When orthorhombic SnGe5 [Imm2] ((010) in-plane biaxial strain of +4.5%, no out-of-plane cell relaxation) is calculated with PET-MAD-S 1.6 (machine-learned potential), the E_strained − E_unstrained is 38.01 meV per atom and the mean biaxial stress (tension positive) is 5.047 GPa.